First-principles data

compound; symmetry; case; functional; Seebeck coefficient at 900 K and an electron concentration of 10¹⁹ cm⁻³ in the constant relaxation time approximation [μV/K]; electron conductivity effective mass at 900 K and a carrier concentration of 10¹⁹ cm⁻³ [m0]; n-type complexity factor Nv*K* at 900 K and n = 10¹⁹ cm⁻³; peak thermoelectric power factor (PF) for electrons at 900 K with a constant relaxation time of 10 fs [μW/(cm K²)]; (S²σ)_max for electron doping along the highest-PF axis (CRTA, τ = 10 fs, T = 900 K) [μW/(cm K²)]; best-to-worst-axis S²σ ratio at 900 K, at the electron concentration that maximises the best-axis S²σ
Ag2InGaSe4; I-4; temperature: 900, bands: hse06, doping: 19; Boltzmann transport at a constant relaxation time (r²SCAN's bands fitted to HSE06's, with spin-orbit coupling); -182; 0.16; 0.7; 6.4; 6.5; 1.0
stannite Cu2HgGeTe4; I-42m; temperature: 900, bands: hse06, doping: 19; Boltzmann transport at a constant relaxation time (r²SCAN's bands fitted to HSE06's, with spin-orbit coupling); -191; 0.20; 2.1; 20.1; 21.7; 1.3